Simulation summary

r2SCAN meta-GGA predicts that cubic Al3Pu has an unscreened intraband plasma energy of 2.06 eV, an energy of the lowest plasmon mode of 15.53 eV, a fraction of incident sunlight absorbed by an opaque specimen of 43 %, a visible light transmittance of a 10 nm film of 19 % and a mean imaginary part of the interband dielectric function from 800 to 2500 nm of 39.